Computed values

1. amorphous InGaZnO4 with a low mass density of 5.53 g cm⁻³, O atom (bonded to 2 Ga and 1 Zn; to 1 In, 2 Ga and 1 Zn without the defect; 3.38 Å from the defect) at interstitial H (charge -1; as H on metal; nearest metals In at 2.0 Å, In at 2.0 Å, Zn at 2.4 Å, Zn at 2.9 Å and In at 3.1 Å): HSE06 on r2SCAN geometries (remark: such values missed their lab check; a learned potential made the glass; usually not the lowest form at this charge) ¹⁷O QCC (C_Q) 4.28 MHz